{"formula": "tetragonal Sr2CaRh4Sb3 (strontium calcium rhodium antimonide)", "sg": "P-4m2", "xc": "r²SCAN", "plasma frequency [eV]": 2.64, "rms Fermi velocity [×10⁵ m/s]": 2.96, "resistivity times mean free path [×10⁻¹⁶ Ω m²]": 24.6, "lowest plasma frequency [eV]": 2.46, "highest plasma frequency [eV]": 2.73, "resistivity times mean free path along best axis [×10⁻¹⁶ Ω m²]": 23.3}
{"formula": "triclinic K2Cr2O7 (potassium chromium oxide)", "sg": "P-1", "xc": "r²SCAN shifted to the HSE06 gap", "refractive index at 589 nm (at 33° from c)": 1.91, "refractive index at 589 nm (at 45° from b)": 1.96, "refractive index at 589 nm (at 54° from a)": 2.00}
{"formula": "monoclinic La4IrGe2 (lanthanum iridium germanide)", "sg": "C2/m", "xc": "r²SCAN", "states at the Fermi level [per eV per atom]": 0.85}
{"formula": "tetragonal intermetallic La2Ir4Ga3Sn", "sg": "P-4m2", "xc": "r²SCAN", "computed band gap [eV]": 0.00}
{"formula": "monoclinic Ti8Ge2Sb", "sg": "C2/m", "xc": "r²SCAN", "log moment slope with log volume": 2.87, "hydrostatic bulk modulus [GPa]": 119}
{"formula": "orthorhombic intermetallic Ag3Zn5", "sg": "Cmmm", "xc": "r²SCAN", "remark": "metallic, and in good metals electrons carry most of the heat", "electronic thermal conductivity by Wiedemann Franz at 300 K [W/(m K)]": 120, "bulk over shear modulus": 4.00, "longitudinal sound speed [km/s]": 3.96, "transverse sound speed [km/s]": 1.72, "mean sound speed [km/s]": 1.94, "Debye temperature [K]": 233, "minimum lattice thermal conductivity [W/(m K)]": 0.67}
{"formula": "monoclinic intermetallic Ti3TaNb", "sg": "C2/m", "xc": "r²SCAN", "largest spin moment within a sphere [μB]": 0.46}
{"formula": "Ba5Ga6H2", "sg": "P-3c1", "xc": "r²SCAN", "volume [Å³ per atom]": 29.2}
{"formula": "K2TlAcO4", "sg": "P2/m", "xc": "r²SCAN", "mean electron effective mass [electron masses]": 0.36}
{"formula": "monoclinic La3ScS6 (lanthanum scandium sulfide)", "sg": "P21/m", "xc": "r²SCAN+rVV10 shifted to the HSE06 gap", "refractive index at long wavelengths": 2.55, "electronic permittivity": 6.50, "refractive index at 589 nm": 2.76, "birefringence at long wavelengths": 0.015, "birefringence at 589 nm": 0.021, "onset of direct absorption at 1 per μm [eV]": 2.47}
{"formula": "trigonal Ac3Be2CrO8 (actinium beryllium chromium oxide)", "sg": "P-3m1", "xc": "r²SCAN+U", "mean electron effective mass [electron masses]": 9.30}
{"formula": "hexagonal ordered LaCuSn0.5Si0.5", "sg": "P-6m2", "xc": "r²SCAN", "colour CIELAB (L*)": 71, "colour CIELAB (a*)": 3, "colour CIELAB (b*)": 3, "colour CIELAB (C*)": 4}